First-principles data

Cr at the Σ11 (113) symmetric tilt grain boundary about [11̄0] in bcc Mo, substituting for Mo 2.3 Å from the boundary plane, one solute atom per 0.99 nm² / DFT (r2SCAN) (remark: this method missed its lab check) / E_seg relative to a substitutional site in bulk Mo (negative if bound) -0.19 eV